## cubic Pb (#225)
PET-OMAD-S (machine-learned potential) results
Voigt–Reuss–Hill shear modulus: 8.08 GPa
isotropic Young's modulus in the Voigt–Reuss–Hill (VRH) scheme: 22.66 GPa
elastic stiffness constant C$_{11}$: 44.45 GPa
elastic stiffness constant C$_{12}$: 36.13 GPa
elastic stiffness constant C$_{44}$: 12.57 GPa
Poisson's ratio (Hill): 0.403
experiment: shear modulus 5.4 GPa, Young's modulus 16 GPa (fcc, 298 K), C11 48 GPa (single crystal, 298 K), C12 42.31 GPa (fcc, single crystal, 296 K), C44 15 GPa (single crystal, 298 K), Poisson's ratio 0.44 (cast)

## tetragonal Ag$_2$CuRu (#119)
PET-OMat-S (machine-learned potential) results
Voigt–Reuss–Hill shear modulus: 32.52 GPa
isotropic Young's modulus in the Voigt–Reuss–Hill (VRH) scheme: 90.06 GPa
Poisson's ratio (Hill): 0.385
isotropic aggregate V$_P$: 4.121 km/s
polycrystalline shear wave velocity: 1.783 km/s
Debye temperature Θ$_D$ from the average sound velocity: 240.8 K

## cubic Ta$_2$WTi (#216)
PET-OMAD-S (machine-learned potential) results
Voigt–Reuss–Hill shear modulus: 27.70 GPa
isotropic Young's modulus in the Voigt–Reuss–Hill (VRH) scheme: 78.99 GPa
elastic stiffness constant C$_{11}$: 206.9 GPa
elastic stiffness constant C$_{12}$: 163.2 GPa
elastic stiffness constant C$_{44}$: 32.46 GPa
Poisson's ratio (Hill): 0.426

## triclinic Ba$_3$Sc$_2$ZrS$_5$O$_4$ (#1)
MACE-MPA-0 (machine-learned potential) results
Voigt–Reuss–Hill shear modulus: 31.30 GPa
isotropic Young's modulus in the Voigt–Reuss–Hill (VRH) scheme: 78.29 GPa
highest Γ-point phonon frequency of the simulation cell: 653.8 cm-1
Poisson's ratio (Hill): 0.251
isotropic aggregate V$_P$: 4.669 km/s
polycrystalline shear wave velocity: 2.693 km/s

## tetragonal NbGe$_2$ (#139)
MACE-MPA-0 (machine-learned potential) results
Voigt–Reuss–Hill shear modulus: 87.36 GPa
isotropic Young's modulus in the Voigt–Reuss–Hill (VRH) scheme: 221.4 GPa
elastic stiffness constant C$_{11}$: 229.9 GPa
elastic stiffness constant C$_{12}$: 117.0 GPa
elastic stiffness constant C$_{13}$: 97.69 GPa
elastic stiffness constant C$_{33}$: 360.4 GPa

## WMoSi2 (P4mm)
PET-OMAD-S (machine-learned potential) results
Voigt–Reuss–Hill shear modulus: 135.1 GPa
isotropic Young's modulus in the Voigt–Reuss–Hill (VRH) scheme: 336.8 GPa
elastic stiffness constant C$_{11}$: 320.8 GPa
elastic stiffness constant C$_{12}$: 184.4 GPa
elastic stiffness constant C$_{13}$: 146.6 GPa
elastic stiffness constant C$_{33}$: 396.6 GPa

## monoclinic Li$_3$CrMo$_2$O$_6$ (#12)
PBEsol results
remark: not the ground state; doubtful
Voigt–Reuss–Hill shear modulus: 89.69 GPa
isotropic Young's modulus in the Voigt–Reuss–Hill (VRH) scheme: 224.7 GPa
highest Γ-point phonon frequency of the simulation cell: 650.9 cm-1
enthalpy of mixing ΔH$_{mix}$ from the R$\bar{3}$m end members LiMoO$_2$ and LiCrO$_2$: 37.16 meV/atom
Poisson's ratio (Hill): 0.253
isotropic aggregate V$_P$: 6.897 km/s

## trigonal HfTiN$_2$ (#164)
SevenNet-0 (machine-learned potential) results
Voigt–Reuss–Hill shear modulus: 118.5 GPa
isotropic Young's modulus in the Voigt–Reuss–Hill (VRH) scheme: 311.3 GPa
elastic stiffness constant C$_{11}$: 417.2 GPa
elastic stiffness constant C$_{12}$: 205.0 GPa
elastic stiffness constant C$_{13}$: 186.7 GPa
elastic stiffness constant C$_{33}$: 532.7 GPa

## AuAgTe4 (P2/c)
r²SCAN results
Voigt–Reuss–Hill shear modulus: 18.21 GPa
isotropic Young's modulus in the Voigt–Reuss–Hill (VRH) scheme: 45.73 GPa
Poisson's ratio (Hill): 0.255
isotropic aggregate V$_P$: 2.687 km/s
polycrystalline shear wave velocity: 1.540 km/s
Debye temperature Θ$_D$ from the average sound velocity: 165.1 K

## tetragonal CdCoSnSe$_4$ (#82)
PBEsol results
remark: not the ground state
Voigt–Reuss–Hill shear modulus: 15.96 GPa
isotropic Young's modulus in the Voigt–Reuss–Hill (VRH) scheme: 40.78 GPa
elastic stiffness constant C$_{11}$: 43.52 GPa
elastic stiffness constant C$_{12}$: 22.81 GPa
elastic stiffness constant C$_{13}$: 24.85 GPa
elastic stiffness constant C$_{33}$: 43.09 GPa

## tetragonal Ta$_4$WV (#123)
PET-OMat-S (machine-learned potential) results
Voigt–Reuss–Hill shear modulus: 36.36 GPa
isotropic Young's modulus in the Voigt–Reuss–Hill (VRH) scheme: 102.7 GPa
elastic stiffness constant C$_{11}$: 265.6 GPa
elastic stiffness constant C$_{12}$: 160.7 GPa
elastic stiffness constant C$_{13}$: 160.4 GPa
elastic stiffness constant C$_{33}$: 254.7 GPa

## TlInBr3 (R3)
PET-OMAD-S (machine-learned potential) results
Voigt–Reuss–Hill shear modulus: 5.25 GPa
isotropic Young's modulus in the Voigt–Reuss–Hill (VRH) scheme: 14.35 GPa
elastic stiffness constant C$_{11}$: 27.86 GPa
elastic stiffness constant C$_{12}$: 17.75 GPa
elastic stiffness constant C$_{13}$: 15.75 GPa
elastic stiffness constant C$_{33}$: 16.99 GPa

## AgIn2PSe2 (I-4m2)
PET-MAD-S 1.6 (machine-learned potential) results
Voigt–Reuss–Hill shear modulus: 17.81 GPa
isotropic Young's modulus in the Voigt–Reuss–Hill (VRH) scheme: 48.01 GPa
elastic stiffness constant C$_{11}$: 82.24 GPa
elastic stiffness constant C$_{12}$: 29.17 GPa
elastic stiffness constant C$_{13}$: 44.88 GPa
elastic stiffness constant C$_{33}$: 70.46 GPa

## orthorhombic GaB$_2$As$_2$Sb (#44)
PET-OMAD-S (machine-learned potential) results
Voigt–Reuss–Hill shear modulus: 55.37 GPa
isotropic Young's modulus in the Voigt–Reuss–Hill (VRH) scheme: 139.1 GPa
Poisson's ratio (Hill): 0.256
Vickers hardness (empirical model): 8.361 GPa
isotropic aggregate V$_P$: 5.426 km/s
polycrystalline shear wave velocity: 3.107 km/s

## GaAl3P3Sb (P3m1)
rev-vdW-DF2 results
Voigt–Reuss–Hill shear modulus: 38.74 GPa
isotropic Young's modulus in the Voigt–Reuss–Hill (VRH) scheme: 98.01 GPa
elastic stiffness constant C$_{11}$: 123.5 GPa
elastic stiffness constant C$_{12}$: 47.15 GPa
elastic stiffness constant C$_{13}$: 32.71 GPa
elastic stiffness constant C$_{33}$: 153.8 GPa

## tetragonal Ta$_4$AlGe (#97)
PET-OMAD-S (machine-learned potential) results
Voigt–Reuss–Hill shear modulus: 91.89 GPa
isotropic Young's modulus in the Voigt–Reuss–Hill (VRH) scheme: 236.4 GPa
elastic stiffness constant C$_{11}$: 271.4 GPa
elastic stiffness constant C$_{12}$: 158.5 GPa
elastic stiffness constant C$_{13}$: 128.2 GPa
elastic stiffness constant C$_{33}$: 287.6 GPa

## tetragonal MnRh$_2$Al$_3$ (#123)
MACE-MPA-0 (machine-learned potential) results
Voigt–Reuss–Hill shear modulus: 89.45 GPa
isotropic Young's modulus in the Voigt–Reuss–Hill (VRH) scheme: 220.4 GPa
elastic stiffness constant C$_{11}$: 247.9 GPa
elastic stiffness constant C$_{12}$: 99.64 GPa
elastic stiffness constant C$_{13}$: 97.03 GPa
elastic stiffness constant C$_{33}$: 172.2 GPa

## monoclinic Cd$_3$ZnS$_3$Se (#6)
Stillinger-Weber (force field) results
Voigt–Reuss–Hill shear modulus: 38.11 GPa
isotropic Young's modulus in the Voigt–Reuss–Hill (VRH) scheme: 95.52 GPa
Poisson's ratio (Hill): 0.253
isotropic aggregate V$_P$: 4.827 km/s
polycrystalline shear wave velocity: 2.775 km/s
Debye temperature Θ$_D$ from the average sound velocity: 317.1 K

## cubic Hg$_4$Te$_3$S (#215)
SOGGA11 results
Voigt–Reuss–Hill shear modulus: 13.30 GPa
isotropic Young's modulus in the Voigt–Reuss–Hill (VRH) scheme: 34.57 GPa
highest Γ-point phonon frequency of the simulation cell: 180.7 cm-1
enthalpy of mixing ΔH$_{mix}$ from the F$\bar{4}$3m end members HgTe and HgS: 20.43 meV/atom
Poisson's ratio (Hill): 0.299
isotropic aggregate V$_P$: 2.579 km/s

## monoclinic MgZnHgO$_3$ (#10)
CAM-B3LYP+SOC results
Voigt–Reuss–Hill shear modulus: 34.42 GPa
isotropic Young's modulus in the Voigt–Reuss–Hill (VRH) scheme: 95.23 GPa
highest Γ-point phonon frequency of the simulation cell: 721.3 cm-1
enthalpy of mixing ΔH$_{mix}$ from the R$\bar{3}$m end members Zn$_2$HgO$_3$ and Mg$_2$HgO$_3$: -1.683 meV/atom
Poisson's ratio (Hill): 0.383
isotropic aggregate V$_P$: 4.819 km/s

## cubic Ag$_3$PSe$_4$ (#215)
HSE06 results
Voigt–Reuss–Hill shear modulus: 11.24 GPa
isotropic Young's modulus in the Voigt–Reuss–Hill (VRH) scheme: 31.12 GPa
elastic stiffness constant C$_{11}$: 56.28 GPa
elastic stiffness constant C$_{12}$: 39.00 GPa
elastic stiffness constant C$_{44}$: 13.41 GPa
Poisson's ratio (Hill): 0.384

## cubic LaNiSb (#216)
PET-OMat-S (machine-learned potential) results
Voigt–Reuss–Hill shear modulus: 38.50 GPa
isotropic Young's modulus in the Voigt–Reuss–Hill (VRH) scheme: 99.90 GPa
elastic stiffness constant C$_{11}$: 178.7 GPa
elastic stiffness constant C$_{12}$: 33.89 GPa
elastic stiffness constant C$_{44}$: 24.52 GPa
Poisson's ratio (Hill): 0.297

## rhombohedral Ga$_3$Al$_5$As$_4$Sb$_4$ (#160)
PBEsol results
Voigt–Reuss–Hill shear modulus: 32.43 GPa
isotropic Young's modulus in the Voigt–Reuss–Hill (VRH) scheme: 82.33 GPa
elastic stiffness constant C$_{11}$: 106.4 GPa
elastic stiffness constant C$_{12}$: 38.76 GPa
elastic stiffness constant C$_{13}$: 31.63 GPa
elastic stiffness constant C$_{33}$: 118.6 GPa

## orthorhombic GaAl$_3$N$_3$P (#38)
PBEsol results
Voigt–Reuss–Hill shear modulus: 82.65 GPa
isotropic Young's modulus in the Voigt–Reuss–Hill (VRH) scheme: 209.6 GPa
Poisson's ratio (Hill): 0.268
Vickers hardness (empirical model): 12.48 GPa
isotropic aggregate V$_P$: 8.459 km/s
polycrystalline shear wave velocity: 4.764 km/s

## monoclinic BaCaAg$_4$S$_4$ (#12)
SevenNet-l3i5 (machine-learned potential) results
Voigt–Reuss–Hill shear modulus: 17.29 GPa
isotropic Young's modulus in the Voigt–Reuss–Hill (VRH) scheme: 46.82 GPa
highest Γ-point phonon frequency of the simulation cell: 249.9 cm-1
enthalpy of mixing ΔH$_{mix}$ from the P$\bar{3}$m1 end members CaAg$_2$S$_2$ and BaAg$_2$S$_2$: 19.83 meV/atom
Poisson's ratio (Hill): 0.354
isotropic aggregate V$_P$: 3.796 km/s

## tetragonal TaTi$_2$W$_3$ (#123)
PET-OMat-S (machine-learned potential) results
Voigt–Reuss–Hill shear modulus: 33.65 GPa
isotropic Young's modulus in the Voigt–Reuss–Hill (VRH) scheme: 95.41 GPa
elastic stiffness constant C$_{11}$: 232.2 GPa
elastic stiffness constant C$_{12}$: 168.4 GPa
elastic stiffness constant C$_{13}$: 176.9 GPa
elastic stiffness constant C$_{33}$: 234.1 GPa

## hexagonal CsLaS$_2$ (#194)
SevenNet-l3i5 (machine-learned potential) results
Voigt–Reuss–Hill shear modulus: 17.79 GPa
isotropic Young's modulus in the Voigt–Reuss–Hill (VRH) scheme: 45.36 GPa
elastic stiffness constant C$_{11}$: 62.28 GPa
elastic stiffness constant C$_{12}$: 22.08 GPa
elastic stiffness constant C$_{13}$: 18.97 GPa
elastic stiffness constant C$_{33}$: 57.97 GPa

## Ta4Nb2V (Cmmm)
HSE06 results
Voigt–Reuss–Hill shear modulus: 62.57 GPa
isotropic Young's modulus in the Voigt–Reuss–Hill (VRH) scheme: 170.0 GPa
highest Γ-point phonon frequency of the simulation cell: 329.9 cm-1
enthalpy of mixing ΔH$_{mix}$ from the P6/mmm end members Ta$_4$V$_3$ and Ta$_4$Nb$_3$: 1.858 meV/atom
Poisson's ratio (Hill): 0.359
isotropic aggregate V$_P$: 4.686 km/s

## rhombohedral YZnAsO (#166)
MACE-MPA-0 (machine-learned potential) results
Voigt–Reuss–Hill shear modulus: 43.50 GPa
isotropic Young's modulus in the Voigt–Reuss–Hill (VRH) scheme: 112.1 GPa
elastic stiffness constant C$_{11}$: 145.0 GPa
elastic stiffness constant C$_{12}$: 64.33 GPa
elastic stiffness constant C$_{13}$: 52.57 GPa
elastic stiffness constant C$_{33}$: 165.6 GPa

## trigonal Cd$_2$HgS$_2$Te (#156)
PBEsol results
Voigt–Reuss–Hill shear modulus: 14.92 GPa
isotropic Young's modulus in the Voigt–Reuss–Hill (VRH) scheme: 40.82 GPa
elastic stiffness constant C$_{11}$: 76.27 GPa
elastic stiffness constant C$_{12}$: 40.93 GPa
elastic stiffness constant C$_{13}$: 36.39 GPa
elastic stiffness constant C$_{33}$: 84.77 GPa

## tetragonal Ni$_4$GaAl$_3$ (#123)
PET-OMat-S (machine-learned potential) results
Voigt–Reuss–Hill shear modulus: 65.43 GPa
isotropic Young's modulus in the Voigt–Reuss–Hill (VRH) scheme: 172.2 GPa
elastic stiffness constant C$_{11}$: 195.8 GPa
elastic stiffness constant C$_{12}$: 136.5 GPa
elastic stiffness constant C$_{13}$: 135.8 GPa
elastic stiffness constant C$_{33}$: 196.4 GPa

## rhombohedral PbMgSSe (#160)
PET-MAD-S 1.6 (machine-learned potential) results
Voigt–Reuss–Hill shear modulus: 33.02 GPa
isotropic Young's modulus in the Voigt–Reuss–Hill (VRH) scheme: 83.37 GPa
elastic stiffness constant C$_{11}$: 96.26 GPa
elastic stiffness constant C$_{12}$: 36.53 GPa
elastic stiffness constant C$_{13}$: 39.25 GPa
elastic stiffness constant C$_{33}$: 104.4 GPa